Relaxed structures from a DFT study of interstitial O near the interface of amorphous SiO2 on amorphous InGaZnO4

They can include metastable forms and reference structures, such as a clean host or a free molecule. Learned potentials proposed many of the starting structures, and made any amorphous part.

A periodic cell (Ga40In40O301Si70Zn40, charge +2, net moment 2 μB), relaxed in HSE06:
491
Lattice="11 11 0 -11 11 0 0 0 26.3236" pbc="T T T"
O 4.769 10.32 0.012
Si -1.68 10.075 0.098
Si 9.294 10.079 0.118
O -3.369 9.96 0.192
O 7.607 9.966 0.229
O -4.287 12.894 0.347
O -1.237 11.545 0.422
O 9.753 11.551 0.397
O 6.722 12.904 0.421
O 1.566 7.497 0.523
Zn -2.152 13.149 0.543
O -6.345 14.756 0.53
O 1.556 18.507 0.524
Zn -2.151 2.158 0.566
Zn 0.434 5.817 0.601
O 4.655 14.758 0.554
Zn 0.432 16.82 0.579
O 2.183 2.511 0.732
Ga -4.721 11.161 0.704
Ga 6.265 11.17 0.738
O 2.18 13.509 0.725
O -8.826 10.46 0.819
O 2.154 10.461 0.823
In -5.611 5.798 0.902
In 5.389 5.789 0.882
O -1.475 6.047 0.999
O -1.476 17.059 0.989
O -4.357 7.454 1.113
O 6.626 7.454 1.113
O -0.994 9.038 1.17
O -1.013 20.058 1.199
In -2.413 18.609 1.85
In -2.392 7.603 1.867
Ga 0.935 8.719 1.923
Ga 0.935 19.727 1.919
Zn 3.003 3.881 1.983
Zn 3.012 14.874 1.974
O -1.933 14.218 2.143
O -1.93 3.206 2.175
O 1.059 4.742 2.206
In -9.067 12.01 2.199
In 1.906 12.013 2.2
O 1.049 15.727 2.177
O -4.962 10.796 2.472
O 6.029 10.799 2.502
O 4.332 5.406 2.667
Zn -6.396 9.395 2.74
Zn 4.598 9.4 2.736
O 4.321 16.419 2.677
Ga -0.306 14.597 2.849
Ga -0.303 3.614 2.861
O -8.275 8.474 2.857
O 2.724 8.47 2.856
O 0 7.476 3.102
O -10.236 10.279 3.104
O 0.751 10.255 3.132
O -0.004 18.486 3.097
O -4.992 13.841 3.191
O 5.994 13.848 3.208
O 0.48 2.027 3.327
O 0.452 13.008 3.336
O -7.489 10.942 3.393
O 3.5 10.955 3.377
Zn -3.132 13.473 3.407
Zn 7.855 13.488 3.444
O -7.849 13.543 3.461
O 3.124 13.55 3.46
Zn 3.677 6.994 3.75
O -2.827 8.547 3.656
O 8.143 8.535 3.655
Zn -3.577 10.302 3.816
Ga -5.442 15.511 3.794
Ga 5.549 15.523 3.803
Zn 3.662 18.002 3.772
O -3.98 5.612 3.943
Zn 0.819 5.897 3.924
Zn 7.397 10.295 3.86
O -3.98 16.618 3.941
Zn 0.82 16.888 3.854
In -5.96 12.213 4.019
In 5.027 12.219 4.032
Ga -8.776 9.851 4.179
Ga 2.236 9.855 4.176
O -2.436 11.843 4.209
O 8.544 11.839 4.236
O -5.851 8.227 4.288
O 5.137 8.237 4.28
O -0.643 4.505 4.511
O -0.638 15.512 4.491
In -0.369 0.629 4.602
In -0.366 11.611 4.658
In -1.031 8.144 4.777
In -1.077 19.127 4.753
Zn -4.14 7.401 4.859
Zn 6.818 7.403 4.862
O 2.392 17.14 4.948
O 2.444 6.134 4.964
Ga -8.447 13.197 5.18
Ga 2.544 13.201 5.182
O -4.79 10.92 5.271
O 6.178 10.922 5.298
In -2.593 4.939 5.395
O -9.273 11.564 5.434
O 1.719 11.563 5.434
In -2.578 15.925 5.352
O -6.215 15.583 5.471
O 4.762 15.599 5.47
O -3.708 14.166 5.607
O 7.29 14.167 5.62
O -0.427 20.82 5.622
O -8.411 8.994 5.723
O 2.67 9.03 5.726
O -0.468 9.831 5.714
O -2.381 6.945 5.834
O -6.745 12.878 5.926
O 4.238 12.888 5.923
O -2.435 17.957 5.875
Zn -5.895 9.323 5.977
Zn 5.018 9.349 5.995
O 0.232 6.997 6.117
O 0.115 18.033 6.146
O -0.925 1.8 6.329
Zn -0.152 3.611 6.305
O 1.858 3.551 6.287
Ga 3.168 4.97 6.305
In -3.107 12.217 6.319
O -0.944 12.834 6.336
Zn -0.154 14.622 6.33
O 1.86 14.553 6.301
Ga 3.146 15.99 6.29
In 7.872 12.229 6.357
Ga 1.939 7.53 6.523
Ga 1.829 18.519 6.523
Ga -5.325 14.51 6.73
Ga 5.665 14.556 6.758
O -4.726 7.976 6.978
O 6.155 7.968 6.975
O -1.531 4.771 7.3
O 8.203 10.345 7.336
In -8.947 10.474 7.277
In 2.018 10.491 7.29
O -1.588 15.724 7.267
Zn 10.061 10.13 7.407
O 3.12 6.414 7.458
Ga -0.939 6.606 7.52
O -6.746 10.165 7.527
O -2.81 10.542 7.508
O 2.917 17.367 7.464
Ga -1.072 17.544 7.49
Zn -0.94 9.818 7.589
O 4.247 10.204 7.61
O 6.129 12.849 7.634
O -4.841 12.861 7.627
O -4.372 4.935 7.686
Ga -6.472 11.985 7.653
Ga 4.48 12.024 7.67
O -4.505 15.824 7.848
Ga -3.426 8.856 7.921
O -7.035 14.879 7.888
O 4.011 14.908 7.899
Ga 7.444 8.807 7.966
O 1.57 8.608 8.155
O 2.717 12.296 8.221
O 1.513 19.626 8.17
Zn 5.477 6.649 8.29
O -1.74 8.111 8.263
O -8.238 12.264 8.263
Zn -0.651 1.717 8.392
Zn -5.241 6.645 8.409
O -10.671 11.032 8.429
Zn -0.668 12.644 8.353
Ga 2.363 14.071 8.413
Ga 2.378 3.044 8.451
O 0.31 10.979 8.47
O 8.468 13.22 8.47
Ga -2.995 4.049 8.616
O -2.529 13.235 8.599
O -2.226 18.595 8.578
O 0.522 14.267 8.749
Ga -3.086 15.005 8.748
O 0.564 3.244 8.811
O 0.416 6.126 8.809
O 0.311 17.219 8.798
In 2.296 7.003 9.411
Ga -4.166 12.466 9.429
In 2.29 18.017 9.403
O -6.63 7.643 9.471
O 4.287 7.784 9.518
Ga 6.758 12.572 9.467
O -4.123 9.095 9.625
O -5.945 11.699 9.609
Ga -0.217 15.71 9.648
O 6.878 9.305 9.658
In -6.214 9.614 9.693
O 4.986 11.821 9.724
Zn -6.151 15.11 9.749
Ga -0.154 4.677 9.755
In 4.756 9.743 9.82
Zn 4.812 15.119 9.817
O -2.055 16.001 9.931
Zn 0.848 20.626 9.936
O -1.999 4.893 9.97
Zn 0.858 9.681 10.001
O 6.633 14.386 9.951
O 6.409 6.422 10.233
O 3.068 14.104 10.226
O -4.415 14.247 10.174
Ga -2.78 17.726 10.194
O -7.89 14.047 10.275
O -4.679 6.176 10.444
O 3.669 5.591 10.512
O -8.23 10.065 10.49
O 3.486 16.61 10.577
O 2.74 10.212 10.728
In -7.931 12.069 10.744
O 10.323 10.457 10.839
O -0.756 10.387 10.892
O -3.494 11.627 10.938
O 7.664 11.834 10.887
In 3.028 12.206 10.934
In -2.674 9.624 10.997
In 8.356 9.85 11.037
O 1.378 8.025 11.081
O 1.386 19.03 11.124
Ga -3.049 5.854 11.23
Ga 4.876 6.941 11.215
Ga -6.21 6.752 11.315
O 0.519 15.983 11.323
O 0.694 4.983 11.392
O -1.124 2.559 11.483
Zn 2.373 15.343 11.541
Zn 2.576 4.371 11.592
O -1.416 13.499 11.569
O -1.947 18.595 11.555
O -2.014 7.308 11.692
Ga -0.361 0.935 11.898
O 4.796 8.808 11.932
Ga -0.486 11.918 11.912
In 7.821 13.714 11.874
O 1.19 12.683 11.99
In -3.429 13.401 12.023
O 1.41 1.467 12.128
O -6.236 8.503 12.052
In 0.142 6.96 12.368
O 5.774 13.551 12.374
In 0.215 17.913 12.41
O -7.051 11.331 12.472
O -3.383 4.679 12.606
In -8.248 9.068 12.628
Zn -0.386 14.797 12.592
O -3.815 16.607 12.583
Zn -0.244 3.828 12.687
In 2.692 9.074 12.68
O -3.126 15.651 12.739
O -3.433 9.461 12.918
O -5.337 13.504 12.935
O 4.591 6.378 13.002
O 7.598 9.569 12.953
O 3.586 12.182 12.977
O 4.566 16.737 13.072
O 9.959 11.046 13.444
O 2.218 17.928 13.404
O 3.005 4.444 13.502
O 2.091 7.082 13.488
Ga 5.734 9.261 13.522
O -1.099 11.045 13.485
Si -6.091 12.122 13.471
Si 5.083 12.587 13.507
O 2.434 15.228 13.474
Zn -2.505 18.925 13.531
O -0.707 5.5 13.644
Zn -2.488 7.866 13.589
Ga -5.252 9.131 13.576
O -0.756 16.485 13.627
O -0.597 8.408 13.73
O 5.89 11.194 13.709
O -0.571 19.38 13.745
O 1.351 10.212 13.778
Si 3.267 6.054 13.856
O -9.616 10.2 13.873
In 5.928 15.245 13.876
Si 3.126 16.673 13.909
O -5.005 11.05 13.966
Zn -3.049 11.097 14.036
Zn 7.859 11.244 13.966
In 1.932 13.084 14.006
O 8.29 13.116 14.025
O -2.773 13.049 14.108
O -0.052 2.632 14.182
Si -0.162 9.89 14.196
In -9.211 12.416 14.2
O -0.126 13.688 14.168
Si -0.185 20.872 14.202
O -4.401 7.677 14.41
O 6.575 7.766 14.373
O -6.948 9.234 14.534
O 4.059 9.232 14.498
In -6.157 14.781 14.51
O -7.067 12.844 14.572
O 4.991 13.592 14.74
Si -1.464 2.549 14.995
Si -1.499 13.532 15.014
O -4.721 16.083 15.04
Si -1.222 5.466 15.174
Si -1.261 16.442 15.167
O -2.489 17.523 15.226
O -2.356 6.633 15.371
Si -4.151 17.53 15.394
O -1.834 4.027 15.538
O 3.557 5.883 15.487
O 3.459 16.671 15.491
O -4.601 5.221 15.553
Si -4.008 6.67 15.629
O -1.873 15.009 15.564
O -0.652 10.012 15.758
O -0.646 21.027 15.756
O 2.092 12.907 15.969
O 0.022 5.753 16.139
Si -6.97 9.611 16.122
Si 4.06 9.639 16.083
O -1.279 1.553 16.246
O 1.664 1.778 16.163
O -0.056 16.809 16.152
O 5.381 10.54 16.3
O -1.235 12.543 16.26
O -5.636 10.462 16.424
O 7.88 10.811 16.41
O -3.113 10.829 16.468
O 2.757 10.43 16.576
O -8.254 10.454 16.594
Si -1.487 11.015 16.705
Si 9.486 11.024 16.686
O -6.639 14.77 16.765
O 6.551 6.988 16.913
Si 3.544 5.218 16.977
O -4.348 7.352 17.046
O -6.833 8.319 17.05
O 4.278 8.355 17.029
Si 3.574 16.128 17.02
O 4.31 14.715 17.074
Si 6.495 11.195 17.236
Si 2.463 11.933 17.162
O -4.835 12.804 17.228
Si -4.512 11.198 17.263
Si -8.669 11.876 17.283
O 6.265 12.785 17.366
O 2.066 4.93 17.52
Si 0.547 5.515 17.627
O 2.05 16.014 17.575
Si 0.538 16.577 17.631
Si 5.29 7.394 17.831
Si -6.141 13.573 17.831
Si -5.741 7.46 17.872
Si 4.92 13.52 17.941
O 3.77 12.385 18.024
O -7.344 12.536 17.971
O 4.474 17.061 18.006
O 4.396 6.05 18.052
O -1.117 10.765 18.239
O 9.855 10.751 18.218
O 1.254 11.862 18.231
O 0.57 6.981 18.3
O 0.544 18.045 18.311
O -0.397 4.518 18.474
O -9.691 11.653 18.506
O -0.425 15.583 18.475
O 6.531 10.541 18.711
O -4.497 10.677 18.789
Si -0.09 11.713 19.079
Si -0.152 0.622 19.168
O 5.868 8.053 19.195
O -5.74 14.259 19.225
O -0.896 2.049 19.278
O -5.249 8.157 19.257
O -0.905 13.095 19.265
O 5.347 14.095 19.399
O 2.603 8.069 19.593
O 2.599 19.163 19.591
Si 1.149 7.378 19.739
Si -0.658 14.607 19.742
Si 1.181 18.396 19.738
Si -0.647 3.558 19.755
Si 5.925 9.563 19.84
Si -5.118 9.657 19.889
O 4.384 9.893 20.223
O -6.647 10.012 20.299
O 3.116 4.037 20.46
O 0.181 8.422 20.492
O 0.245 11.059 20.505
O 3.124 14.939 20.466
O 1.44 17.027 20.532
O 1.313 6.026 20.592
O -10.97 10.972 20.622
Si -6.296 14.89 20.605
O 0.193 19.357 20.575
O 0.668 3.502 20.675
O -1.872 4.096 20.682
O 0.649 14.55 20.671
Si 4.713 14.843 20.666
O -1.889 15.125 20.68
O 5.275 5.384 20.834
Si 3.348 8.82 20.823
Si -7.663 8.883 20.845
O 5.221 16.376 20.848
Si 1.757 4.577 21.116
Si 1.795 15.569 21.093
O 6.738 9.727 21.216
O -4.266 9.767 21.242
Si 0.628 9.74 21.337
Si 0.591 20.69 21.415
O -6.933 7.712 21.715
O 4.065 7.668 21.721
O 2.216 9.618 21.653
O -8.809 9.664 21.676
O -5.942 13.966 21.874
O 5.022 14.013 22.014
Si -6.001 6.431 22.052
Si 5.009 6.404 22.06
Si -2.155 3.968 22.271
Si -2.159 14.962 22.267
O 6.467 6.942 22.436
O -4.525 6.951 22.406
O -3.413 13.994 22.519
O 7.584 14.017 22.545
O 1.887 4.712 22.708
O -0.127 9.778 22.743
Si 6.806 10.344 22.733
O 1.91 15.732 22.689
O -2.097 8.036 22.831
Si -4.211 10.359 22.765
O 6.133 11.813 22.822
O -2.099 19.001 22.839
O -4.903 11.817 22.86
Si -4.861 13.416 22.942
O -0.094 20.687 22.857
O -0.815 3.45 23.005
O -2.456 5.416 22.982
O 8.396 10.569 23.019
Si 6.151 13.408 22.984
O -0.814 14.443 22.99
O -2.479 16.388 23.016
O -2.627 10.602 23.055
Si -3.146 6.879 23.199
Si -3.154 17.86 23.224
O 4.343 5.544 23.286
O 4.347 16.602 23.31
Si -1.546 9.462 23.401
Si -1.557 20.419 23.431
O -4.855 9.359 23.831
O 6.16 9.367 23.822
Si 2.902 5.069 23.894
Si 2.911 16.081 23.89
O -5.236 13.904 24.449
O 5.799 13.843 24.511
Si -0.424 3.469 24.579
Si -0.421 14.465 24.563
O 2.366 6.368 24.711
O 2.354 17.359 24.732
O 0.734 2.379 24.847
O 2.961 3.714 24.792
O -3.417 6.913 24.808
O 0.744 13.383 24.831
O 2.972 14.718 24.784
O -3.426 17.911 24.828
O -1.317 9.412 24.99
O -1.393 20.369 25.025
O -8.169 9.099 25.07
O 2.829 9.104 25.076
O -8.014 11.94 25.109
O 2.987 11.939 25.111
O -0.105 4.957 25.182
O -0.111 15.954 25.169
O -1.862 3.201 25.317
O -1.858 14.19 25.3
Si 2.248 2.382 25.435
Si 2.255 13.387 25.427
In -2.3 5.284 25.635
In -4.806 8.449 25.621
In 6.19 8.464 25.619
In -2.296 16.271 25.633
Si 2.753 7.593 25.701
Si 2.751 18.593 25.706
Si -7.826 10.493 25.873
Si 3.165 10.497 25.883
Si -5.055 14.214 26.03
Si 5.956 14.211 26.076
O -6.697 7.289 26.18
O 4.307 7.287 26.165
O -4.129 4.557 26.292
O -6.221 10.315 26.315
O -4.129 15.549 26.27

A periodic cell (Ga40In40O301Si70Zn40, charge +1, net moment 1 μB), relaxed in HSE06:
491
Lattice="11 11 0 -11 11 0 0 0 26.3236" pbc="T T T"
O -4.128 4.566 0.005
O -6.236 10.326 0.014
O 4.766 10.321 0.008
Si -1.688 10.073 0.096
Si 9.319 10.091 0.083
O -3.379 9.971 0.178
O 7.629 9.971 0.172
O -1.235 11.543 0.406
O 9.756 11.564 0.398
O -4.276 12.899 0.416
O 6.714 12.909 0.408
O 1.553 7.497 0.523
Zn -2.143 13.147 0.55
O 1.564 18.501 0.519
Zn -2.156 2.165 0.59
Zn 0.431 5.809 0.604
O -6.344 14.76 0.565
O 4.643 14.774 0.565
Zn 0.441 16.814 0.57
O 2.174 2.503 0.731
Ga -4.724 11.161 0.723
Ga 6.282 11.166 0.703
O 2.172 13.504 0.711
O -8.855 10.451 0.821
O 2.146 10.455 0.808
In -5.608 5.816 0.915
In 5.397 5.803 0.911
O -1.478 6.053 1.001
O -1.465 17.059 0.974
O -4.36 7.476 1.124
O 6.645 7.464 1.111
O -1.011 9.043 1.179
O -0.992 20.062 1.16
In -2.378 18.617 1.84
In -2.394 7.602 1.883
Ga 0.932 8.716 1.918
Ga 0.944 19.731 1.906
Zn 3.001 3.875 1.978
Zn 3.014 14.875 1.965
O -1.927 14.218 2.145
O -1.929 3.214 2.192
O 1.059 4.735 2.205
In -9.081 12.007 2.205
In 1.916 12.009 2.183
O 1.065 15.734 2.167
O -4.948 10.778 2.486
O 6.052 10.794 2.466
O 4.319 5.404 2.672
Zn -6.376 9.383 2.741
Zn 4.618 9.394 2.702
O 4.34 16.421 2.684
O -8.259 8.466 2.845
O 2.725 8.466 2.839
Ga -0.288 14.599 2.83
Ga -0.295 3.604 2.877
O -0.005 7.477 3.096
O 0.754 10.249 3.122
O -10.24 10.255 3.128
O -0.005 18.49 3.075
O -4.99 13.82 3.2
O 6.011 13.851 3.193
O 0.472 2.01 3.341
O 3.517 10.945 3.338
O 0.453 12.999 3.3
O -7.483 10.938 3.369
O -7.849 13.534 3.449
Zn -3.129 13.457 3.398
O 3.134 13.539 3.438
Zn 7.871 13.496 3.482
O 8.172 8.557 3.626
Zn 3.674 6.995 3.742
O -2.822 8.541 3.677
Zn -3.579 10.291 3.847
Zn 7.423 10.31 3.826
Ga -5.45 15.494 3.782
Ga 5.567 15.52 3.802
Zn 3.681 17.998 3.77
Zn 0.819 5.9 3.918
O -3.988 16.597 3.886
Zn 0.822 16.905 3.872
O -3.971 5.621 3.961
In -5.96 12.197 4.032
In 5.042 12.215 3.999
O 5.151 8.222 4.236
Ga -8.753 9.84 4.164
Ga 2.253 9.855 4.151
O -2.435 11.837 4.219
O 8.568 11.837 4.24
O -5.844 8.225 4.298
O -0.631 4.523 4.509
O -0.623 15.508 4.465
In -0.352 11.609 4.636
In -0.355 0.61 4.659
In -1.044 19.165 4.75
Zn 6.851 7.399 4.8
In -1.015 8.159 4.778
Zn -4.136 7.401 4.889
O 2.425 17.123 4.934
O 2.441 6.145 4.966
O 6.182 10.907 5.25
Ga -8.448 13.197 5.168
Ga 2.566 13.196 5.167
O -4.803 10.904 5.281
In -2.572 15.924 5.3
In -2.575 4.936 5.397
O -9.259 11.556 5.417
O 1.741 11.555 5.396
O -6.228 15.569 5.451
O 4.771 15.567 5.463
O -3.707 14.168 5.623
O 7.317 14.156 5.601
O -8.389 9.005 5.718
O 2.668 9.027 5.703
O -0.456 9.844 5.723
O -0.482 20.833 5.722
O -2.412 17.936 5.781
O -2.351 6.946 5.852
Zn 5.072 9.352 5.935
O -6.752 12.878 5.928
O 4.257 12.864 5.901
Zn -5.913 9.319 5.997
O 0.252 7.027 6.115
O 0.185 18.009 6.078
O 1.863 3.563 6.243
O -0.895 1.847 6.314
Zn -0.127 3.637 6.325
Ga 3.161 4.952 6.286
In -3.076 12.233 6.333
O -0.892 12.842 6.299
O 1.874 14.546 6.269
Zn -0.13 14.638 6.29
Ga 3.159 15.971 6.285
In 7.927 12.223 6.358
Ga 1.968 7.526 6.516
Ga 1.883 18.512 6.516
Ga -5.358 14.492 6.726
Ga 5.668 14.523 6.744
O 6.205 7.961 6.907
O -4.726 7.954 6.974
O -1.57 15.759 7.218
O -1.517 4.78 7.3
In -9.004 10.474 7.261
In 2.017 10.48 7.25
O 3.209 6.425 7.425
O 3.006 17.377 7.44
Ga -0.949 6.625 7.49
O -2.821 10.524 7.492
O 8.137 10.481 7.478
Ga -1.004 17.592 7.457
Zn -0.951 9.828 7.597
O -6.752 10.144 7.568
O 4.272 10.15 7.565
Ga 4.513 11.973 7.644
O -4.873 12.824 7.615
O 6.137 12.838 7.606
Zn -0.994 20.799 7.598
O -4.385 4.909 7.679
Ga -6.503 11.963 7.672
O -4.519 15.878 7.758
Ga -3.435 8.843 7.925
Ga 7.494 8.801 7.911
O -7.039 14.895 7.899
O 4.007 14.884 7.901
Zn 5.301 6.63 8.053
O 1.646 8.598 8.17
O -8.26 12.246 8.241
O 2.752 12.252 8.183
O -1.814 19.066 8.246
O 1.584 19.61 8.185
Zn -0.634 1.641 8.339
O -1.738 8.118 8.274
Zn -0.629 12.641 8.316
Zn -5.277 6.622 8.394
O -10.702 10.953 8.434
O -2.511 13.219 8.447
Ga 2.399 14.015 8.438
Ga 2.402 3.02 8.494
O 0.335 10.961 8.46
O 8.492 13.22 8.457
Ga -3.015 4.025 8.61
Ga -3.062 15.007 8.566
O 0.444 6.125 8.745
O 0.563 14.233 8.745
O 0.386 17.152 8.727
O 0.572 3.231 8.77
In 2.306 6.984 9.428
Ga -4.161 12.45 9.376
Ga 6.819 12.485 9.402
In 2.305 17.97 9.388
O -6.632 7.631 9.496
O 4.372 7.64 9.523
O -4.128 9.079 9.63
O 6.858 9.073 9.635
Ga -0.184 15.686 9.616
Ga -0.197 4.68 9.654
In -6.224 9.605 9.727
In 4.77 9.624 9.709
O -5.959 11.694 9.682
O 5.038 11.713 9.678
Zn -6.098 15.141 9.814
Zn 4.831 15.078 9.823
O -2.028 15.971 9.78
O -2.031 4.913 9.923
O 6.634 14.305 9.932
Zn 0.926 9.662 10.005
O -4.342 14.244 10.003
Zn 0.902 20.622 9.979
O 3.113 14.02 10.244
O -7.833 14.038 10.271
O -4.704 6.117 10.433
O 3.499 5.581 10.599
O 3.485 16.56 10.568
O -4.72 17.023 10.559
O -8.145 10.098 10.738
O 2.868 10.119 10.752
O 10.304 10.357 10.846
O -3.373 11.644 10.833
O 7.66 11.719 10.847
In 8.349 9.701 10.93
O -0.701 10.342 10.877
In -7.885 12.105 10.925
Ga -2.963 17.129 10.855
In -2.639 9.618 10.962
In 3.147 12.122 10.989
O 1.383 8.005 11.105
O 1.391 18.981 11.092
Ga -3.064 5.834 11.217
O 0.545 4.981 11.323
Ga -6.217 6.723 11.313
O 0.507 15.972 11.312
O -1.23 2.51 11.442
Ga 4.794 6.731 11.351
Zn 2.388 4.281 11.538
O -1.28 13.487 11.48
Zn 2.361 15.282 11.515
O -1.974 18.419 11.597
O -2.037 7.29 11.683
In 7.745 13.652 11.82
Ga -0.425 0.894 11.851
Ga -0.419 11.886 11.872
In -3.304 13.477 11.866
O 1.282 1.565 11.975
O 1.272 12.597 11.989
O -6.237 8.479 12.056
O 4.739 8.456 12.107
O -3.026 15.682 12.262
In 0.127 6.91 12.357
O 5.729 13.497 12.357
In 0.174 17.907 12.385
Zn -0.416 3.837 12.618
O -3.39 4.633 12.576
O -5.201 13.674 12.649
Zn -0.413 14.828 12.61
In -8.294 8.927 12.711
In 2.696 8.922 12.744
O 7.548 9.463 12.838
O -3.409 9.473 12.889
O -7.364 12.153 12.975
O 3.608 12.134 13.054
O 4.569 16.701 13.07
O 4.516 5.676 13.164
O -3.667 16.207 13.254
O 2.145 6.873 13.431
O -1.069 11.043 13.448
O 9.915 11.02 13.409
O 2.443 15.179 13.448
O 2.202 17.865 13.395
O 2.408 4.165 13.48
Ga -5.235 9.173 13.529
Si 5.116 12.538 13.54
Zn -2.485 7.866 13.581
Ga 5.744 9.187 13.57
O -5.05 11.142 13.637
Si -5.908 12.511 13.596
Zn -2.515 18.886 13.554
O -0.745 5.494 13.658
O -0.595 8.383 13.711
O 5.918 11.128 13.675
O -0.799 16.515 13.652
O -0.618 19.362 13.713
O -9.643 10.111 13.753
O 1.369 10.135 13.762
Zn 7.896 11.189 13.775
Si 3.046 5.625 13.928
Zn -3.072 11.153 13.911
In 5.966 15.218 13.889
Si 3.126 16.618 13.896
In 1.906 2.011 13.979
O -2.76 13.084 14.047
In 1.926 13.063 13.998
O 8.226 13.087 14.009
O -0.14 2.657 14.13
Si -0.158 9.87 14.166
O -0.125 13.703 14.152
Si -0.178 20.859 14.15
In -5.403 15.162 14.319
O -4.361 7.733 14.419
O 6.662 7.789 14.493
O -6.903 9.242 14.5
O 4.069 9.216 14.537
O 5.097 13.546 14.772
O -6.111 13.354 14.94
Si -1.525 2.53 14.97
Si -1.504 13.55 14.991
Si -1.229 5.439 15.198
Si -1.237 16.461 15.214
O -2.342 6.627 15.405
O -1.887 4.01 15.534
O -4.629 5.276 15.531
O 3.399 5.587 15.514
O -1.904 15.027 15.537
O 3.427 16.63 15.482
O -2.345 17.637 15.479
Si -3.992 6.705 15.632
O -0.631 10.016 15.727
O -4.671 16.348 15.717
Si -3.984 17.767 15.716
O -0.652 21.01 15.709
O -8.94 12.973 15.954
O 2.104 13 15.969
Si -6.922 9.69 16.074
Si 4.05 9.694 16.101
O 0.056 16.681 16.131
O -1.277 1.53 16.207
O 0.036 5.689 16.155
O -1.236 12.551 16.226
O -5.595 10.592 16.274
O 5.373 10.597 16.292
O -3.094 10.816 16.438
O -8.234 10.505 16.504
O 2.738 10.513 16.525
O 7.886 10.77 16.482
Si -1.478 11.016 16.666
Si 9.494 10.998 16.658
Si 3.598 16.116 17.014
Si 3.568 5.134 17.073
O -4.323 7.372 17.058
O 6.673 7.458 17.13
O -6.743 8.449 17.071
O 4.222 8.461 17.113
Si -8.542 11.984 17.129
Si 2.462 12 17.148
O 4.394 14.738 17.074
O -6.605 14.764 17.1
Si -4.483 11.199 17.248
Si 6.501 11.186 17.261
O -4.701 12.794 17.413
O 6.302 12.782 17.411
O 2.101 15.957 17.629
Si 0.587 16.514 17.637
O 2.074 4.965 17.675
Si 0.556 5.525 17.662
Si -5.72 7.492 17.871
Si 5.256 7.522 17.917
O 4.44 6.137 17.994
O -7.233 12.425 17.996
O 3.774 12.421 18.015
Si -6.057 13.524 17.962
Si 4.953 13.525 17.951
O 4.459 17.115 17.959
O -1.091 10.767 18.199
O 9.917 10.756 18.185
O -9.732 11.896 18.214
O 1.255 11.925 18.217
O 0.544 7.012 18.304
O 0.563 18.001 18.28
O -0.43 4.558 18.505
O -0.405 15.548 18.48
O -4.51 10.532 18.718
O 6.446 10.532 18.738
Si -0.081 0.7 19.046
Si -0.083 11.712 19.06
O -0.908 2.07 19.273
O -5.251 8.084 19.311
O -0.921 13.075 19.288
O 5.7 8.093 19.371
O -5.673 14.076 19.438
O 5.342 14.086 19.424
O 2.581 8.125 19.62
O 2.597 19.123 19.587
Si 1.141 7.394 19.742
Si 1.159 18.389 19.715
Si -0.667 3.575 19.765
Si -0.661 14.587 19.754
Si -5.124 9.607 19.889
Si 5.847 9.624 19.923
O -6.652 9.968 20.304
O 4.324 9.982 20.358
O 3.107 4.003 20.459
O 0.153 8.405 20.521
O -10.735 11.032 20.463
O 0.273 11.036 20.471
O 3.116 14.991 20.465
O 0.172 19.398 20.497
O 1.341 6.037 20.579
O 1.365 17.036 20.557
O 0.642 3.529 20.695
O -1.902 4.092 20.696
O 0.646 14.536 20.686
Si -6.313 14.844 20.689
Si 4.7 14.843 20.678
O -1.898 15.117 20.676
Si -7.666 8.838 20.845
O 5.245 5.356 20.873
Si 3.318 8.836 20.882
O 5.251 16.358 20.861
Si 1.763 4.582 21.108
Si 1.772 15.583 21.099
O -4.275 9.781 21.241
Si 0.601 9.732 21.347
O 6.72 9.802 21.257
Si 0.612 20.726 21.327
O -6.946 7.671 21.723
O -8.813 9.596 21.693
O 2.168 9.588 21.73
O 4.035 7.663 21.754
O -6.042 14.006 22.039
O 4.977 14.006 22.029
Si -5.995 6.41 22.059
Si 5.001 6.409 22.074
Si -2.18 3.962 22.282
Si -2.185 14.97 22.261
O -4.53 6.954 22.42
O 6.465 6.959 22.422
O -3.463 14.032 22.522
O 7.548 14.023 22.551
O 1.91 4.727 22.702
O -0.181 9.824 22.734
O 1.901 15.738 22.694
O -0.165 20.805 22.718
O -2.11 8.036 22.836
Si -4.247 10.363 22.77
Si 6.762 10.374 22.786
O -2.11 19.041 22.833
O -4.922 11.828 22.866
O 6.079 11.834 22.906
O -0.842 3.436 23.015
O -2.467 5.411 23.003
Si -4.887 13.424 22.997
Si 6.114 13.431 23.01
O -0.849 14.433 22.988
O -2.47 16.414 22.992
O -2.67 10.6 23.094
O 8.344 10.608 23.088
Si -3.153 6.877 23.211
Si -3.153 17.881 23.207
O 4.361 5.57 23.333
O 4.353 16.578 23.315
Si -1.576 9.466 23.411
Si 9.435 9.47 23.4
O -4.907 9.361 23.826
O 6.109 9.362 23.836
Si 2.914 5.068 23.902
Si 2.911 16.072 23.891
O -5.207 13.875 24.522
O 5.777 13.904 24.525
Si -0.438 3.465 24.585
Si -0.435 14.462 24.556
O 2.361 6.353 24.734
O 2.362 17.355 24.731
O 0.728 2.382 24.845
O 2.964 3.707 24.796
O -3.425 6.917 24.819
O 0.731 13.378 24.817
O 2.963 14.707 24.779
O -3.42 17.915 24.815
O -1.324 9.396 24.995
O -1.31 20.414 24.984
O -8.169 9.099 25.074
O 2.831 9.091 25.074
O -8.028 11.933 25.113
O 2.976 11.93 25.097
O -0.116 4.955 25.182
O -0.116 15.95 25.156
O -1.872 3.201 25.333
O -1.869 14.192 25.304
Si 2.241 2.379 25.434
Si 2.242 13.377 25.415
In -2.305 5.284 25.644
In -4.812 8.459 25.62
In 6.186 8.452 25.622
In -2.301 16.276 25.628
Si 2.75 7.586 25.71
Si 2.756 18.59 25.703
Si -7.839 10.492 25.883
Si 3.162 10.49 25.873
Si -5.043 14.215 26.091
Si 5.947 14.228 26.096
O -6.69 7.293 26.175
O 4.302 7.288 26.19
O -4.121 15.556 26.314
